At the HSE level, LaO3Y (space group P6_3/mmc, No. 194) shows an E_form of -3.60 eV/atom. According to GGA-PBEsol, PtRu (space group P-6m2, No. 187) has a density of states N(E) averaged over approximately EF ± 0.2 eV of 1.362 states/eV per atom, an average electron speed at the Fermi level of 3.696 10⁵ m/s, a Drude ħω_p (rms average over x, y and z) of 6.798 eV, an ωp (basal plane) of 6.876 eV, a Drude plasma energy ħω_p along the c axis of 6.638 eV and a bulk resistivity × MFP, directional mean of 5.095 10⁻¹⁶ Ω m². According to PET-MAD-S 1.6 (machine-learned potential), Al2Cd2Se6Zn (space group P1, No. 1) has a mean atomic volume of 26.3 Å^3/atom. According to r²SCAN, chi-Co3W (uniaxial strain ε = -3% along [0001]) has a mean lateral strain ε_lat of 0.588 %. At the HSE level, Ga2Se2Te (space group I4_1md, No. 109) (uniaxial strain ε = -1% along [001]) shows a calculated direct band gap of 2.705 eV, an E_strained − E_unstrained of 0.360 meV/atom and a uniaxial normal stress (compression negative) of -0.389 GPa. At the AM05 level, AuPdZnZr (space group F-43m, No. 216) shows a mean atomic volume of 16.7 Å^3/atom. At the OFR2 level, TiNbGe (space group I4/mmm) shows a density of states N(E) averaged over approximately EF ± 0.2 eV of 0.541 states/eV per atom. At the GGA-PBEsol level, CaMg7Se8 (space group F-43m) (remark: doubtful) shows a hole effective mass (harmonic mean over directions) of 0.755 mₑ. According to HSE, F3HLi4 (space group Pm-3m, No. 221) has a calculated direct band gap of 8.623 eV. According to HSE, Pt2RhZn (space group Cmmm, No. 65) (remark: without LO-TO splitting) has a highest optical phonon frequency at Γ of 233 cm⁻¹. At the GGA-PBEsol level, TiZn3Zr4 (space group P4/mmm, No. 123) shows a calculated electronic band gap of 0.00 eV. According to r²SCAN, Ba2MgPd (space group R3m) has a density of states N(E) averaged over approximately EF ± 0.2 eV of 0.684 states/eV per atom, an average electron speed at the Fermi level of 3.361 10⁵ m/s, a Drude ħω_p (rms average over x, y and z) of 2.312 eV, an ωp (basal plane) of 2.215 eV, a Drude plasma energy ħω_p along the c axis of 2.495 eV and a bulk resistivity × MFP, directional mean of 41.13 10⁻¹⁶ Ω m². At the GGA-PBEsol level, CdHgMgMnO4 (space group Cm, No. 8) (remark: not the ground state) shows a net magnetic moment μ of 0.54 μB/atom. At the MACE-MPA-0 (machine-learned potential) level, C3GeSi3Sn3 (space group Cm, No. 8) shows a bulk modulus of 93 GPa. According to SevenNet-l3i5 (machine-learned potential), AlCu3 (space group P4/mmm, No. 123) has a mean atomic volume of 12.5 Å^3/atom. According to GGA-PBEsol, fcc Cu (uniaxial strain ε = -1% along [001]) has a basal-plane resistivity scaling figure of merit (ρ0λ) of 6.486 10⁻¹⁶ Ω m², a ρλ product along [001] of 6.516 10⁻¹⁶ Ω m², an E_strained − E_unstrained of 0.159 meV/atom and a uniaxial normal stress (compression negative) of -0.572 GPa. According to r2SCAN+SOC, YZn2Zr (space group P4/mmm, No. 123) has a density of states N(E) averaged over approximately EF ± 0.2 eV of 0.723 states/eV per atom and an average electron speed at the Fermi level of 2.678 10⁵ m/s. At the BEEF-vdW level, In2S (space group P-3m1) shows a density of states N(E) averaged over approximately EF ± 0.2 eV of 0.180 states/eV per atom and an average electron speed at the Fermi level of 6.458 10⁵ m/s. According to HSE03, Sb2SnSrZn (space group Cmc2_1, No. 36) (in the unit cell of BaSnZnSb2) has a calculated electronic band gap of 0.00 eV. At the Stillinger-Weber (force field) level, CdZn3S3Se (space group P3m1) shows a softest optical mode frequency at q = 0 (negative if unstable) of 59.39 cm⁻¹. According to PET-MAD-S 1.6+D3(BJ) (machine-learned potential), CsRbAuCl (space group F-43m) has a bulk modulus of 14 GPa. At the HISS level, MoRu2Ti (space group Cmcm, No. 63) shows a calculated electronic band gap of 0.00 eV. At the r²SCAN level, Al2As5B2In (space group R3m, No. 160) (applied [11-20]–[0001] shear of +3.38%) shows a softest optical mode frequency at q = 0 (negative if unstable) of 39.13 cm⁻¹. According to PBEsol+D3(BJ), AlLi8 (space group I4/mmm, No. 139) (remark: doubtful) has a density of states N(E) averaged over approximately EF ± 0.2 eV of 0.412 states/eV per atom. According to vdW-DF-cx, CuHfPdSn2 (space group I-4m2, No. 119) has a density of states N(E) averaged over approximately EF ± 0.2 eV of 0.391 states/eV per atom. According to GGA-PBEsol, low-pressure BMg3N3 ((0001)-plane biaxial strain: -1%) has an E_strained − E_unstrained of 1.846 meV/atom and an average of the two in-plane principal stresses (tension taken as positive) of -2.307 GPa. At the PET-OMAD-S (machine-learned potential) level, InGa3S4 (space group Pm) shows a bulk modulus of 27 GPa. According to r2SCAN+D3(BJ), Cl6CsMgRh (space group P312, No. 149) (remark: without LO-TO splitting) has a highest optical phonon frequency at Γ of 339 cm⁻¹. At the r²SCAN level, Cu2Ga3La (space group P6/mmm, No. 191) ((10-10)-plane biaxial strain: -0.8%) shows a mean atomic volume of 17.1 Å^3/atom. According to PBE0, Na2MnSnS4 (space group I-4) (+3% biaxial strain in the (001) plane) has a net magnetic moment μ of 0.00 μB/atom. At the r2SCAN+SOC level, Hg3PtSn8 (space group Pm-3m, No. 221) (remark: doubtful) shows a density of states N(E) averaged over approximately EF ± 0.4 eV of 0.521 states/eV per atom. According to r²SCAN, Ag2MgS4Sn (space group I-42m, No. 121) has a mean atomic volume of 23.9 Å^3/atom.